First-principles data

| crystal | space group | system | functional | remark | result |
|---|---|---|---|---|---|
| romarchite (SnO) | - | Na–H defect pair (Na_{Sn}–Hᵢ), charge 0, C1 symmetry, local vibrational mode: the 2nd highest of 3, a bend or wag of H across its bond to O | r2SCAN | - | isotope shift of the harmonic wavenumber (D in place of the defect's H) -253.8 cm-1; harmonic H/D wavenumber ratio (D in place of the defect's H) 1.380; isotope shift of the harmonic wavenumber (¹⁸O in place of ¹⁶O at an O 0.98 Å from the defect's H) -1.4 cm-1 |
| the gas-phase dissociation BMe2(Me-amd)⁺ → BMe2 + Me-amd⁺ (rearranged) | - | Me-amd: N,N'-dimethylacetamidinato | ωB97M-V//ωB97X-D3(BJ) | not checked against measurements | dissociation energy at 0 K 5.66 eV |
| amorphous In-Ga oxide (In:Ga = 1:1) | - | Ga atom (bonded to 5 O at 1.85 to 2.28 Å), defect-free, quenched sample 6 | r²SCAN with semicore states | such values missed their lab check; a learned potential made the glass | quadrupole coupling C_Q of ⁷¹Ga 13.2 MHz |
| hydroxylated rutile SnO2(110), with 4.7 terminal OH and 4.7 bridging OH per nm² | - | reaction OH* + H2O2 → OOH* + H2O (surface group's replacement), 1.29 nm² cell | RPBE//r²SCAN+rVV10 | not checked against measurements; sensitive to the slab's thickness | adsorption energy before reaction (negative if bound) -0.14 eV; reaction energy (from the separated reactants to the separated products) 0.26 eV; reaction energy (from the separated reactants to the separated products, at the best site found) -0.01 eV; reaction energy (from the separated reactants to the adsorbed products, before desorption) 0.03 eV; desorption energy of the gaseous product 0.23 eV |
| bare tetragonal SrTiO3(001), TiO2-ended | - | ordered monolayer of the carboxylic acid C19H38O2 (R-COOH → RCOO* + H*, R = octadecyl, H* on a surface anion), coverage 4.95 molecules nm⁻², 3 per surface cell | BEEF-vdW on rev-vdW-DF2 geometries | not checked against measurements | reaction energy per molecule (from the uncoated surface and the gas, negative if favourable) -2.57 eV |
| CF4 adsorbed on GaN(0001), with OH on three in four of the top Ga atoms and H2O on the rest | - | coverage 0.95 per nm², intact | RPBE-D3//r²SCAN+rVV10 | not checked against measurements; the slab has an unscreened polarization field; the surface is metastable, as it has a lower form | adsorption energy (negative if bound) -0.12 eV |
| Ge(100)-(2×1) with every dimer capped by one OH and one H, the OH groups aligned on one side of the row | - | surface O atom (bonded to H and Ge, and to Hf of the adsorbate; 0.1 Å above the adsorbate-free surface's top heavy atom) beside reacted HfCl4 (split into Cl3HHfO (with OH from the slab, on O) and Cl (on Ge)), surface coverage 0.78 nm⁻² | HSE06 ΔSCF on r²SCAN+rVV10 geometries | its lab check passed, but had no case like this; other products may be lower | core-level O 1s binding energy (from the vacuum level of the adsorbate-free surface, calibrated to one measured line) 537.07 eV |
| Co(CO)4 adsorbed on Si-terminated CoSi2(111) precovered with 2.7 N(CH3)2 per nm² | - | 1.12 nm² cell | rev-vdW-DF2 | - | shortest bond from adsorbate Co to surface Si 2.34 Å; shortest bond from adsorbate C to surface Co 1.90 Å; shortest bond from adsorbate C to surface Si 2.24 Å; shortest bond from adsorbate O to surface Si 1.78 Å; longest Co-C bond length within the adsorbate 1.91 Å; longest C-O bond length within the adsorbate 1.34 Å |
| clean Co(0001) | - | Hf atom (bonded to 4 I, and to 3 Co of the surface) of intact adsorbed HfI4, surface coverage 1.19 nm⁻² | r²SCAN+rVV10 | - | shortest bond length Hf-I 2.93 Å; longest bond length Hf-I 3.05 Å; shortest bond length Hf-Co (to the surface) 2.31 Å; longest bond length Hf-Co (to the surface) 2.75 Å; height above the adsorbate-free surface's top heavy atom 2.0 Å |
| a shorted capacitor of wurtzite Al0.67Sc0.33N (0001) between Ru(0001) electrodes | - | 8 cation planes thick, ordered alloy with zigzag chains of the rarer cation, hcp Ru strained to fit the film, abrupt single-domain model, with 2/3 N added for each outermost cation at its top interface, polarized toward the top interface | TASK on r²SCAN+rVV10 geometries | not checked against measurements | shift of the top interface's electron barrier from the stoichiometric interface's 0.41 eV |
| AlH3(N(CH3)3) adsorbed on Ru(0001) precovered with 2.5 acac per nm² | - | 1.59 nm² cell, acac: acetylacetonate | optB88-vdW//rev-vdW-DF2 | the same calculation in rev-vdW-DF2 missed its lab check on clean surfaces | adsorption energy (negative if bound) -3.28 eV |
| clean (1̄11)-oriented monoclinic HfO₂ surface | - | Br atom (bonded to 2 Hf of the surface) of reacted SiBr4 (split into Br3Si (on Hf and O) and Br (on Hf)), surface coverage 0.76 nm⁻² | PBEsol ΔSCF on r²SCAN+rVV10 geometries | not checked against measurements; other products may be lower | core-level Br 3d5/2 binding-energy shift (relative to Br bonded to Si in gaseous SiBr4) -2.90 eV |
| oxidation of the Si-Si bond in the silicon cluster model Si(OH)₃-Si(SiH₃)₃ by H₂O₂ in aqueous solution | - | microsolvated by 3 additional H2O, c(etchant) = 1 mol/L, oxidation in multiple steps | ωB97M-V/C-PCM//B3LYP-D4 | this method missed its lab check | Gibbs energy barrier at 25 °C (largest rise from the reactants or any minimum reached first) 100.1 kJ/mol; log10 of the Eyring rate per bond in s⁻¹ (25 °C, 1 mol/L of etchant) -4.7 |
| ZrN | Fm3̄m, cubic | random distribution of B on the N sublattice, N-site fraction 6%, overall site fraction 2.9/100 | PBEsol | - | root-mean-square displacement of the atoms from their lattice sites 0.02 Å; largest principal strain against the perfect crystal at equal volume (in any cell, uncertain by up to 2 points) 0.2 % |
| 4-layer GaSe with stacking sequence AbbA-BccB-CaaC-AccA | - | stacking order: bottom → top, anions: uppercase | rev-vdW-DF2 with spin-orbit coupling | not checked against measurements | mean electrostatic potential at layer 2's atoms minus layer 1's (from the bottom) -12.0 mV; mean electrostatic potential at layer 3's atoms minus layer 2's (from the bottom) -24.6 mV; mean electrostatic potential at layer 4's atoms minus layer 3's (from the bottom) -11.2 mV |
| Si dangling bond back-bonded to three O atoms near the interface of SiO₂ on Si₀.₇₅Ge₀.₂₅(110) strained to Si | - | 4.3 Å into the amorphous SiO2 from interface 2, total charge 0, reaction: Si-Cl + H2O → Si-OH + HCl | HISS | one path at one site in one model; an end point may not be fully relaxed; the path dips below its start; not checked against measurements | energy of the initial state relative to the neutral passivated site alone and H2O in the gas -0.01 eV |
| reaction Ti(N(CH3)2)2Cl2* → Ti(N(CH3)2)2Cl* + Cl* on Al-terminated Al3Ti(110) precovered with 2.9 CH3CH(CH2)CH3 per nm² | - | in-plane cell area 1.4 nm² | optB88-vdW//rev-vdW-DF2 | the same calculation in rev-vdW-DF2 missed its lab check on clean surfaces' barriers; the barrier may be too high, as the path starts above the reactants' lowest state; the layer rearranges into a higher form than its reference, and a lower one may exist; the search may have missed a lower arrangement of the layer | energy of the transition state relative to the gas-phase reactant -0.59 eV; energy of the transition state less that on the clean surface, both relative to the gas 1.12 eV |
| Ni₂Al₃ | P3̄m1, trigonal | Re diffusion by exchange with a vacancy, substitutional on the Al site, paired with V_Al | PBEsol on r²SCAN geometries | not checked against measurements; activation energies built on it missed their lab check | migration barrier (within the (001) plane) 1.51 eV; upper bound on the migration barrier (in all three dimensions) 1.76 eV; top of the highest hop in which the guest moves (above the lowest guest-vacancy pair) 1.51 eV |
| amorphous In-Ga-Zn oxide (In:Ga:Zn = 10:1:1) | - | O atom (bonded to 2 In and 1 Zn; to 3 In and 1 Zn without the defect; 3.31 Å from the defect) at an O vacancy (charge +2; the missing O was bonded to 2 In and 1 Zn; nearest metals In at 2.4 Å, Zn at 2.5 Å, In at 2.6 Å, In at 3.3 Å and In at 3.6 Å) | HSE06 on r²SCAN geometries | such values missed their lab check; a learned potential made the glass; the structure isn't a minimum in HSE06; includes a lasting rearrangement of the glass | quadrupole coupling C_Q of ¹⁷O 5.95 MHz |
| NiSi₂ | Fm3̄m, cubic | random distribution of W on the Ni sublattice, Ni-site fraction 9%, overall site fraction 2.9/100 | PBEsol | - | typical distance from W to the nearest W 3.40 Å; typical distance from W to the nearest Ni 3.85 Å; typical distance from W to the nearest Si 2.43 Å; typical distance from Ni to the nearest Ni 3.72 Å; typical distance from Ni to the nearest Si 2.31 Å; typical distance from Si to the nearest Si 2.62 Å |
| NH2 adsorbed on Si-terminated tetragonal MoSi2(112) precovered with 16.9 Si per nm² | - | 1.24 nm² cell | rev-vdW-DF2 | the surface itself rearranges; the layer rearranges into a lower form than its reference | work function change on adsorption -0.39 eV |
| wurtzite AlN | P63mc | Li on Al's site next to O on N's site, charge 0, spin 1/2, about Cs symmetry, nucleus: Al with 4 N at 1.87 to 1.89 Å, 1.89 Å from the atom with the most spin | HSE06 | the isotropic part lacks core polarization | principal ²⁷Al hyperfine value (smallest in size) -24.1 MHz; principal ²⁷Al hyperfine value (middle in size) -27.5 MHz; principal ²⁷Al hyperfine value (largest in size) -28.4 MHz |
| non-crystalline In–Ga–Zn oxide with [In]:[Ga]:[Zn] = 1:1:2 | - | Ga atom (bonded to 4 O; 3.83 Å from the defect) at an O vacancy (charge 0; the missing O was bonded to 1 In and 2 Zn; nearest metals Zn at 1.6 Å, Zn at 1.6 Å, In at 2.1 Å, Zn at 2.8 Å and In at 3.0 Å) | LAK on r²SCAN geometries | such values missed their lab check; a learned potential made the glass | quadrupole coupling C_Q of ⁷¹Ga -18.8 MHz |
| cubic ZnS | - | Al–H defect pair (Al_{Zn}–Hᵢ), net charge 0 e | r2SCAN | - | Bader charge of S (mean over 3 atoms 2.4 Å from the defect's centre) -1.14 e; Bader charge of Zn (mean over 2 atoms 2.7 Å from the defect's centre) 0.97 e; Bader charge of Zn (one atom 2.8 Å from the defect's centre) 0.97 e; Bader charge of S (one atom 3.4 Å from the defect's centre, the lower in value of 2 sorts there) -1.07 e; Bader charge of S (mean over 3 atoms 3.4 Å from the defect's centre, the higher in value of 2 sorts there) -0.93 e; Bader charge of Zn (mean over 4 atoms 4.1 Å from the defect's centre) 0.94 e |